r2SCAN meta-GGA gives a Ga atom (bonded to 4 O; 3.00 Å from the defect) at an O vacancy holding one H (charge +1; as H on metal; the missing O was bonded to 2 Ga and 1 Zn; nearest metals Ga at 1.9 Å, Zn at 2.4 Å, Ga at 2.9 Å, Ga at 3.0 Å and In at 3.5 Å) in amorphous form of InGaZnO$_{4}$ (remark: such values missed their lab check; a learned potential made the glass) a ⁷¹Ga NMR quadrupolar coupling parameter C_Q of 13.3 MHz and a η$_{Q}$ of 0.42.
r2SCAN meta-GGA predicts that a Ga atom (bonded to 4 O; 3.03 Å from the defect) at an O vacancy (charge +2; the missing O was bonded to 3 Ga; nearest metals Ga at 1.7 Å, Ga at 2.0 Å, Ga at 2.0 Å, Ga at 3.0 Å and Ga at 3.5 Å) in amorphous form of Ga$_{2}$O$_{3}$ (remark: such values missed their lab check; a learned potential made the glass; includes a lasting rearrangement of the glass) has a ⁷¹Ga NMR quadrupolar coupling parameter C_Q of 20.3 MHz and a η$_{Q}$ of 0.51.